crystal & system & method & Δz of N from the topmost clean-surface atoms (positive outward) [Å] & nearest-neighbor N–Si distance [Å] & nearest-neighbor N–Ti distance [Å] & Bader net atomic charge Q(N) [e] \\
\hline
transition state for diffusion of N into the Si/Ti-terminated C54-TiSi2(131) surface & axes a < b < c, 1.4 N atoms/nm², between its most stable site on the surface and that up to 2.15 Å deep & rev-vdW-DF2 & -0.47 & 1.79 & 1.90 & -1.85 \\